First-principles data

According to r²SCAN-D4//ωB97X-D3(BJ), gaseous PdOCl⁺ (triplet, cation of: chlorooxopalladium) has an electronic energy of the S = 2 state relative to the S = 1 state of 0.35 eV.